First-principles data

## Na3Ca2BiO6 (Fddd)
r2SCAN meta-GGA results
ΔH_f: -2.12 eV/atom

## SrPd2Ge2 (No. 139)
r2SCAN meta-GGA results
average QTAIM charge of Sr: 1.42 e
average QTAIM charge of Pd: -0.58 e
average QTAIM charge of Ge: -0.13 e

## Rb5LaMo4O16 (No. 10)
r2SCAN shifted to the HSE06 gap results
refractive index n along [010] at λ = 589 nm: 1.85
589 nm refractive index along an indicatrix axis inclined at 51° to a: 1.85
principal refractive index at 589 nm (axis inclined 33° to c): 1.89

## Hf5CrSb2 (No. 140)
r2SCAN meta-GGA results
Hf 5d partial density of states at the Fermi level per eV per Hf atom: 0.67
Cr 3d partial density of states at the Fermi level per eV per Cr atom: 0.66
Sb 5s partial density of states at the Fermi level per eV per Sb atom: 0.010
Sb 5p partial density of states at the Fermi level per eV per Sb atom: 0.079